atomic Cl adsorbed on α-cristobalite SiO2(101) with 4.9 OCH3 per nm² (0.61/nm² coverage) was studied in r²SCAN+rVV10 (remark: at best metastable, as a reacted form is lower in r2SCAN+rVV10), where its minimum Cl-H distance between adsorbate Cl and surface H equals 1.56 Å and its shortest hydrogen bond donated by the adsorbate's Cl-H group, H···O distance equals 2.17 Å.

Within LAK on r²SCAN geometries, an O atom (bonded to 2 In and 1 Ga; 3.98 Å from the defect) at interstitial H (charge +1; as a hydroxyl; nearest metals Ga at 2.4 Å, Ga at 2.6 Å, In at 2.7 Å, In at 2.8 Å and In at 2.8 Å) in amorphous InGaZnO4 (remark: such values missed their lab check; a learned potential made the glass) is found to have a ¹⁷O quadrupole coupling constant (C_Q) of 3.32 MHz.

Ge in place of one Ru atom in the top plane of the stepped Ru(10-15) surface was studied in r²SCAN+rVV10 on rescaled rev-vdW-DF2 geometries (remark: the same calculation in rev-vdW-DF2 missed its lab check on pure metals), where its substitution energy of Ge for Ru relative to bulk Ge and bulk Ru equals -2.26 eV and its energy of segregation from the corresponding site 3.9 Å deep to this site (negative if favorable) equals -2.40 eV.

HfCl4 adsorbed on hydroxylated m-HfO2(001), 7.6 bridging OH nm⁻² (molecular adsorbate, areal density 0.95 nm⁻²) was studied in r²SCAN+rVV10 (remark: not checked against measurements; partly dissociated, with a bond stretched by over 18%), where its electronic adsorption energy ΔE_ads, exothermic negative equals -2.85 eV.